Calculations on CaLa4Se5 (space group I4/m) with r²SCAN+rVV10 yield an imaginary part of the interband dielectric function at 3 eV of 1.3 and an imaginary part of the interband dielectric function at 5 eV of 7.6.